Computed values

## (010) orthorhombic CaBa$_2$F$_6$ surface (Immm), 8.9 Å thick film
PBEsol results
VBM depth below vacuum: 6.58 eV

## hexagonal WTe$_2$ (P-6m2), free-standing 2D crystal, layer count 3
r²SCAN results
VBM depth below vacuum: 4.79 eV

## (100) orthorhombic HfO$_2$ surface (Pbcn), 9.8 Å thick film
HSEsol+SOC results
VBM depth below vacuum: 8.49 eV

## Sn$_4$TiS$_5$Se$_5$, neutral Se vacancy (site 4 of 5) in a sheet, calculated in a cell of 30 atoms
r²SCAN results
VBM depth below vacuum: 6.07 eV

## Cs2AgCl7 (I4/mmm), (010) surface, 7.6 Å film
r²SCAN results
VBM depth below vacuum: 7.22 eV

## RbK4F5, (110) film, about 11 Å thick ({321} on the underlying cubic axes)
SOGGA results
VBM depth below vacuum: 5.27 eV

## Fe$_2$P$_2$O$_7$, (010) slab, thickness ≈ 12 Å, Co substituted for the outermost Fe
PBEsol results
VBM depth below vacuum: 5.19 eV

## Ga2BP3 (P3m1), (11-20) surface, 3.6 Å film
TM results
VBM depth below vacuum: 5.75 eV

## wolframite-type InVO4 (P2/c), (001) surface, 7.4 Å film
N12 results
VBM depth below vacuum: 6.37 eV

## (001) cubic PtSbAs surface (P2$_1$3), 12.4 Å thick film
PBEsol results
VBM depth below vacuum: 4.82 eV

## Ba$_3$Na$_3$AsSb$_2$, (10-10) slab, approximately 7 Å thick, indexed in the ordered unit cell, with Sr on the outermost Ba sites
HSE06 results
VBM depth below vacuum: 3.46 eV

## (100) monoclinic LaHS$_2$ surface (P2$_1$/m), 15.6 Å thick film
HSEsol results
VBM depth below vacuum: 6.29 eV